Computed values

According to DFT-r2SCAN, Sr$_{3}$Ga$_{5}$ in P6$_{3}$/mmc has a calculated energy gap of 0.00 eV.